As substituting for Mg in ordered Mg0.5Zn0.5O [Pmc21] (ordered phase of the alloy) was studied in r²SCAN, where its As–O nearest-neighbour bond length for charge +3 equals 1.71 Å, its As displacement from the ideal lattice site, charge state +3 equals 0.04 Å, its As–O nearest-neighbour bond length for charge +1 equals 1.83 Å and its As displacement from the ideal lattice site, charge state +1 equals 0.05 Å.